Computed values

Crystal & Space group & Method & Result \\
\hline
LiMnO(AsO$_{4}$) & P$\bar{1}$ & r2SCAN+U & electron effective mass along a direction 27° from [1$\bar{1}$1] 2.3 m0; conduction-band effective mass 14° off the ac-plane normal 3.7 m0; electron effective mass along a direction 14° from [10$\bar{1}$] 24 m0 \\
Ba$_{2}$LaTaO$_{6}$ & R$\bar{3}$ & r2SCAN & electron mass m* in the basal (ab) plane 0.95 m0; electron effective mass along [001] 0.93 m0 \\
RbScO$_{2}$ & P6$_{3}$/mmc & r2SCAN & electron mass m* in the basal (ab) plane 0.65 m0; electron effective mass along [001] 0.78 m0 \\
BaAg2SiTe3S & Cm & r2SCAN+rVV10 & electron m* at 6° relative to the a axis 0.41 m0; m$_{e}$* along b 0.47 m0; electron effective mass in a direction tilted 6 degrees from the perpendicular to the ab plane 0.59 m0 \\